Formula  Space group  System  lab value  Theory  Remark  Result
Mg₃O₅Zn₂  R3̄m, no. 166  neutral zinc monovacancy (VZn), 40-atom cell  -  DFT-PBE  -  total magnetic moment per cell 1.965 μ_B; max. atomic spin moment ms 0.192 μ_B
Ge₃Si₄Sn  P3m1, no. 156  neutral silicon monovacancy (VSi) (next to 1 Ge and 3 Si), 32-atom cell  -  GFN1-xTB (tight binding)  -  density of states within about 0.4 eV of the Fermi energy 0.332 states/eV per atom
Al₂SeTe  R3m, no. 160  sheet, 2 layers  -  DFT (LDA)  doubtful  ionization potential (IP) 5.29 eV
AlN₂Sc(110) surface  P4/mmm, no. 123  6.5 Å film  -  rev-vdW-DF2  -  ionization potential (IP) 3.88 eV
Pb2TeO5  C2/c  neutral Te-on-Pb antisite, 32-atom cell, from the pure elements  -  LAK  doubtful: it includes the strain energy of another functional's geometry  formation energy E_f 2.95 eV
yttrium cobaltite(112̄0) surface  R3̄c, no. 167  10.6 Å film  -  DFT (LDA)  -  conduction band minimum below the vacuum level 5.33 eV
Co  Fm-3m  -  saturation moment per atom = 1.7 μB (fcc, approximate value)  LAK  -  total magnetic moment per atom 1.83 Bohr magnetons per atom
Ge₅Si₃  Cm, no. 8  -  -  DFT-PBEsol  -  enthalpy of mixing ΔH_mix with respect to pure C2/m silicon and C2/m germanium 12.51 meV atom⁻¹
CHfMoN  P3m1, no. 156  tin at the molybdenum position (SnMo), 25% Sn  -  DFT-PBE  -  density of states within about 0.4 eV of the Fermi energy 0.405 states/eV per atom
AuCa₂N  P2₁/m, no. 11  neutral calcium monovacancy (VCa) (4-fold site), 32-atom cell, from the pure elements  -  vdW-DF-C09  doubtful: it includes the strain energy of another functional's geometry  formation energy E_f 5.08 eV
HZO(010) surface  Pc, no. 7  5.0 Å film  -  HSE06@PBE  -  ionization potential (IP) 8.41 eV
AlBN2  R3m  (11-20) surface, 5.7 Å film  -  DFT-PBE  -  ⟨dNN⟩ 1.554 Å; extent of the slab's atomic coordinates along the surface normal 4.746 Å; smallest interatomic separation 1.452 Å